r2SCAN on HSE06 geometries predicts that As on Si's site next to S on Si's site in diamond cubic Si in Fd-3m (charge 0, spin 1/2, about Cs symmetry, nucleus: S with 3 Si at 2.28 to 2.31 Å, part of the defect, 2.3 Å from the atom with the most spin) (remark: the cell is far too small for this state) has a ³³S NQCC of 29.7 MHz and a ∫(ρ↑ − ρ↓) dV over the atom's Voronoi cell of 0.024 electrons.